Computed values

AuCaLaZn (F4̄3m), (110) facet, film 5.2 angstroms in thickness
functional: HISS+SOC
N(E) within ~0.2 eV of E_F: 0.612 states/eV per atom

Y2Pt4Al3Sn (C222), Co substituting for Pt (site 1 of 3), 1 in 12
functional: r2SCAN meta-GGA
N(E) within ~0.4 eV of E_F: 0.442 states/eV per atom